{"compound": "FeK₂Cl₄", "space_group": "P2₁", "method": "r2SCAN+U+rVV10", "distance to the convex hull [meV atom⁻¹]": 41, "mass per unit volume [g/cm3]": 2.32}
{"compound": "MnBiLiF₆", "space_group": "P3̄1c", "method": "r2SCAN+U", "zz component of the F electric-field-gradient tensor in its principal axis system [×10²¹ V/m²]": 6.02, "quadrupole asymmetry parameter for fluorine": 0.63}
{"compound": "Ga₂Pt₈Ge", "space_group": "C2/m", "method": "r²SCAN", "ρλ product along the least favorable axis [×10⁻¹⁶ Ω m²]": 27.9}
{"compound": "MgP₄O₁₁ (magnesium ultraphosphate)", "space_group": "P2₁/c", "method": "r²SCAN", "pressure derivative of the band gap [meV/GPa]": 57.5, "calculated ∂E_g/∂(ln V) [eV]": -2.42, "calculated rate of change of the minimum vertical gap with the natural logarithm of volume [eV]": -2.68, "bulk modulus of elasticity [GPa]": 42.0}
{"compound": "PdCdBr₅", "space_group": "C2/c", "method": "r2SCAN+rVV10", "per-atom electron population of the occupied Cd(4d) states": 10, "Cd 4d-band center vs. E_F (occupied states) [eV]": -8.00, "per-atom electron population of the occupied Pd(4d) states": 8.7, "Pd 4d-band center vs. E_F (occupied states) [eV]": -3.25, "per-atom electron population of the occupied Br(4p) states": 5.4, "Br 4p-band center vs. E_F (occupied states) [eV]": -2.43}
{"compound": "InIrLa₂C", "space_group": "P4/mmm", "method": "r²SCAN", "absorption cross section per unit volume of a small sphere in water from 400 to 700 nm [μm²/μm³]": 24, "absorption cross section per unit volume of a small sphere in water from 700 to 1350 nm [μm²/μm³]": 6.4}
{"compound": "Pd₃Ni₂Fe₂", "space_group": "C2/m", "method": "r²SCAN", "Fe–Ni nearest-neighbor distance [Å]": 2.42, "Fe–Pd nearest-neighbor distance [Å]": 2.57, "Ni–Pd nearest-neighbor distance [Å]": 2.58}
{"compound": "InZnPdSc", "space_group": "F4̄3m", "method": "r²SCAN", "bare conduction-electron plasma energy E_p [eV]": 4.85, "lowest plasmon energy ħω_pl [eV]": 12.57, "plasmonic FOM (−Re ε/Im ε) at 633 nm": 0.48, "total solar absorptance of an opaque surface [%]": 44, "light transmittance τ_v of a 10 nm layer [%]": 37, "average interband dielectric loss factor ε″ over the 800–2500 nm band": 25}
{"compound": "MnI₂·2H₂O", "space_group": "C2/m", "method": "r2SCAN+U+rVV10", "density-of-states mass of conduction electrons [m_0]": 2.7, "N_C (300 K) [cm^-3]": 1.1e+20, "energy difference from the first conduction band to the next with the same spin [eV]": 0.11, "hole effective mass [m_0]": 1.3, "hole density-of-states effective mass [m_0]": 3.6, "effective density of states in the valence band at 300 K [cm^-3]": 1.7e+20}
{"compound": "SnSiSe₃", "space_group": "P2₁/c", "method": "r2SCAN+rVV10", "CB effective mass m_n* within the layers [m_0]": 0.60, "density-of-states mass of conduction electrons [m_0]": 1.8, "N_C (300 K) [cm^-3]": 5.9e+19, "energy of the next conduction band above the lowest one [eV]": 0.01, "hole effective mass [m_0]": 0.85, "intralayer hole effective mass [m_0]": 0.62}
{"compound": "Ag3Ga", "space_group": "Pmmn", "method": "r²SCAN", "absorption cross section per unit volume of a small sphere in water from 400 to 700 nm [μm²/μm³]": 20, "absorption cross section per unit volume of a small sphere in water from 700 to 1350 nm [μm²/μm³]": 1.9}
{"compound": "SnGeF6", "space_group": "Fm-3m", "method": "r²SCAN", "m_e* [m_0]": 0.54}
{"compound": "La₆AsS₅", "space_group": "C2/m", "method": "r2SCAN+rVV10", "imaginary part of the dielectric constant due to interband transitions at 0.5 eV": 6.7, "imaginary part of the dielectric constant due to interband transitions at 0.75 eV": 2.7, "imaginary part of the dielectric constant due to interband transitions at 1 eV": 1.9, "imaginary part of the dielectric constant due to interband transitions at 1.25 eV": 1.4, "imaginary part of the dielectric constant due to interband transitions at 1.5 eV": 1.1, "imaginary part of the dielectric constant due to interband transitions at 2 eV": 1.4}
{"compound": "K₂S₂O₇ (potassium pyrosulfate)", "space_group": "C2/c", "method": "r²SCAN", "per-atom electron population of the occupied K(3p) states": 6.0, "normalized first moment of the occupied K 3p projected density of states about the VBM [eV]": -10.64, "per-atom electron population of the occupied S(3p) states": 1.3, "normalized first moment of the occupied S 3p projected density of states about the VBM [eV]": -6.05, "per-atom electron population of the occupied O(2p) states": 4.9, "normalized first moment of the occupied O 2p projected density of states about the VBM [eV]": -2.64}
{"compound": "knebelite (FeMnSiO₄)", "method": "r2SCAN+U", "Bader partial charge averaged over Mn sites [e]": 1.57, "Bader partial charge averaged over Fe sites [e]": 1.48, "Bader partial charge averaged over Si sites [e]": 3.29, "Bader partial charge averaged over O sites [e]": -1.59}
{"compound": "RuAs₄", "space_group": "P1̄", "method": "r²SCAN", "enthalpy of formation [eV per atom]": -0.24}
{"compound": "AlAu₃Ba₄", "space_group": "Pmm2", "method": "r²SCAN", "real part of the relative permittivity at 633 nm": -5.2, "dielectric loss factor ε″ at 633 nm wavelength": 8.9}
{"compound": "Pb4Bi2S7", "space_group": "R-3m", "method": "r2SCAN+rVV10", "Bi–S nearest-neighbor distance [Å]": 2.74, "Pb–S nearest-neighbor distance [Å]": 2.95}
{"compound": "Fe₂VO₄ (vanadium ferrite)", "space_group": "C2/m", "method": "HSE06", "largest sphere-integrated Fe moment magnitude [Bohr magnetons]": 3.78, "largest sphere-integrated V moment magnitude [Bohr magnetons]": 1.49}
{"compound": "Pt₉Co₄Ti₁₁", "space_group": "P2/m", "method": "r²SCAN", "mean atoms-in-molecules (AIM) basin volume for Ti [Å3]": 9.4, "mean atoms-in-molecules (AIM) basin volume for Co [Å3]": 13.7, "mean atoms-in-molecules (AIM) basin volume for Pt [Å3]": 21.1}
{"compound": "Al₃Ni₂La₃", "space_group": "Cmcm", "method": "r²SCAN", "imaginary part of the dielectric constant due to interband transitions at 3 eV": 11, "imaginary part of the dielectric constant due to interband transitions at 5 eV": 5.8}
{"compound": "GaTiY₂N", "space_group": "P4/mmm", "method": "r²SCAN", "bare conduction-electron plasma energy E_p [eV]": 2.00, "unscreened plasma energy (minimum over polarisation directions) [eV]": 1.86, "lowest plasmon energy ħω_pl [eV]": 14.22, "total solar absorptance of an opaque surface [%]": 50, "light transmittance τ_v of a 10 nm layer [%]": 25, "spectral extent of optical hyperbolicity [eV]": 0.00}
{"compound": "Li₂GeTeO₆", "space_group": "R3", "method": "r²SCAN", "per-atom electron population of the occupied Ge(4s) states": 0.6, "normalized first moment of the occupied Ge 4s projected density of states about the VBM [eV]": -6.94, "per-atom electron population of the occupied Ge(4p) states": 0.9, "normalized first moment of the occupied Ge 4p projected density of states about the VBM [eV]": -3.97, "per-atom electron population of the occupied Te(5s) states": 0.7, "normalized first moment of the occupied Te 5s projected density of states about the VBM [eV]": -9.04}
{"compound": "CdRbP", "space_group": "P6̄m2", "method": "r2SCAN+rVV10", "enthalpy of formation [eV per atom]": -0.44}
{"compound": "PdFr₂Po₂", "space_group": "Immm", "method": "r2SCAN+rVV10", "mean atoms-in-molecules (AIM) basin volume for Fr [Å3]": 44.6, "mean atoms-in-molecules (AIM) basin volume for Pd [Å3]": 26.8, "mean atoms-in-molecules (AIM) basin volume for Po [Å3]": 46.3}
{"compound": "RaPb2P2", "space_group": "R-3m", "method": "r2SCAN+rVV10", "distance to the convex hull [meV atom⁻¹]": 0.0, "cohesive energy (E_coh) [eV per atom]": 3.55, "mass per unit volume [g/cm3]": 7.55, "ΔH_f (incl. SOC) [eV per atom]": -0.514}
{"compound": "Ba2RhPt", "space_group": "R3m", "method": "r2SCAN+rVV10", "real part of the relative permittivity at 633 nm": 0.97, "dielectric loss factor ε″ at 633 nm wavelength": 14}
{"compound": "Zn₄Cu₃Ru", "space_group": "P4/mmm", "method": "r²SCAN", "per-atom electron population of the occupied Ru(4d) states": 8.0, "Ru 4d-band center vs. E_F (occupied states) [eV]": -2.18, "per-atom electron population of the occupied Cu(3d) states": 9.8, "Cu 3d-band center vs. E_F (occupied states) [eV]": -3.53, "per-atom electron population of the occupied Zn(3d) states": 10, "Zn 3d-band center vs. E_F (occupied states) [eV]": -7.73}
{"compound": "YSc2Mg3", "space_group": "P4/mmm", "method": "r²SCAN", "⟨μ_spin(Sc)⟩ within atomic spheres [Bohr magnetons]": 0.29}
{"compound": "Ru₃TiBa₄O₁₂", "space_group": "R3̄m", "method": "r²SCAN", "basal-plane hole effective mass [m_0]": 4.8, "hole effective mass along [001] [m_0]": 3.1}
{"compound": "Sn₃Nb₁₀Ge₃", "space_group": "Fmm2", "method": "r²SCAN", "N(E_F) including spin-orbit coupling [per eV per atom]": 0.49}
{"compound": "Ca3Au4Sb2", "space_group": "C2/m", "method": "r²SCAN", "R(450 nm) [%]": 54, "R(550 nm) [%]": 55, "R(633 nm) [%]": 52, "R(650 nm) [%]": 50}